compound, system, functional, normal stress under 0% tensile strain [GPa], normal stress under 3% tensile strain [GPa], normal stress under 6% tensile strain [GPa], normal stress under 9% tensile strain [GPa], normal stress under 12% tensile strain [GPa], normal stress under 15% tensile strain [GPa]
Σ3 (22-1)/(001)[1-10] asymmetric tilt grain boundary in fcc Cu, "laterally clamped tension normal to the boundary at 0 K, bicrystal with 42 sites, least width 2.5 Å, boundary spacing 13 Å, 450 eV energy cutoff, clean bicrystal length as gauge length, tension counted positive", r2SCAN, -0.6, 3.6, 8.4, 12.5, 15.9, 18.8